Computed values

Formula	Case	Functional	Remark	Length of the shortest aluminum–oxygen bond [angstrom]	Maximum bond distance r_max(Al–O) [angstrom]	Surface–adsorbate Al–O bond length [angstrom]
bare α-Al2O3 (0001) substrate	surface Al atom (bonded to 3 O, and to O of the adsorbate; 0.3 Å above the adsorbate-free surface's top heavy atom) beside intact adsorbed HCOOH, coverage 0.73 per nm²	r²SCAN+rVV10	at best metastable, as a reacted form is lower	1.71	1.72	1.90